Compound; Symmetry; Case; Functional; Remark; Result; observed
TiNb2C (titanium niobium carbide); C2/m, #12; -; r2SCAN; -; "density ρ 6.71 g/cm3; decomposition energy (negative if stable) 174 meV per atom; crystal binding energy relative to isolated atoms 6.64 eV per atom; electronic density of states at the Fermi level N(EF) 0.61 per eV per atom"; -
ZrMoN; P4/nmm; dilute Mg solute; r2SCAN; -; "solution enthalpy ΔH_sol of magnesium -0.41 eV; enthalpy of solution of Mg at saturation 1.15 eV; ΔV_rel(Mg) -2.2 Å³"; -
AgCuAl2Te4 (silver copper aluminum telluride); I-4, #82; -; r2SCAN; -; E_form -0.42 eV per atom; -
ThWSi2 (thorium tungsten silicide); Pnma, #62; (103) surface plane; LDA; -; surface formation energy 1.98 J/m²; -
ordered Mg0.8Zn0.2O (31-2); C2/m, #12; -; r²SCAN+rVV10; -; "depth of the conduction band minimum below the vacuum level in semilocal DFT 0.57 eV; ionisation energy I at the semilocal level 5.16 eV"; -
Cs8Ge8LaSe32Sm7; P1, #1; -; HSEsol; 4f levels left out; theoretical bandgap 2.56 eV; -
B7Fe8Li16MgO32; P1, #1; -; HSE06; -; theoretical bandgap 1.66 eV; -
Cu2MgSn3S8 (copper magnesium tin sulfide); R-3m, #166; nonmagnetic calculation; r²SCAN+rVV10; -; "density ρ 4.52 g/cm3; crystal binding energy relative to isolated atoms 3.88 eV per atom"; Cu2MgSn3S8 (cubic, Fd-3m): density = 4.49 g/cm³ (powder, calculated from X-ray cell)
Mg2Ag5Ga3 intermetallic; P4/mmm, #123; (105) surface plane; r2SCAN; -; surface formation energy 0.79 J/m²; -
AgAuS (silver gold sulfide); P21/m, #11; -; r2SCAN; -; net magnetization 0.00 μB/atom; -
ordered Ga0.125Al0.875N; Cm, #8; Ni at the Al position; the study of a defect (r²SCAN, against HSE06's band edges); -; ΔEf of the defect at midgap under optimal growth conditions for its formation 3.47 eV; -
Se2TeZn3; Cc, #9; Na interstitial defect; the study of a defect (r²SCAN+rVV10, against HSE06's band edges); -; "ΔEf of the defect at midgap under optimal growth conditions for its formation 0.92 eV; ΔEf of the interstitial (EF at mid-gap, μ of the pure element) -0.20 eV"; -
Cu16Mg7FeO32 (copper magnesium iron oxide); C2, #5; -; r²SCAN+U; -; incompressibility 86 GPa; -
TcIr8 intermetallic; I4/mmm, #139; -; r²SCAN+rVV10; -; "shear modulus 250 GPa; tensile modulus 618 GPa"; -
Zr2TcAu intermetallic; P4/mmm, #123; -; r2SCAN; -; volume per atom 18.8 Å3/atom; -
Nb3B2 (niobium boride); P4/mbm, #127; C interstitial defect; r2SCAN; -; "binding energy of an extra carbon atom to the host lattice -1.54 eV; relaxation volume of one C interstitial 8.3 Å³; change in total magnetic moment of the cell on adding one C atom 0.00 μ_B"; -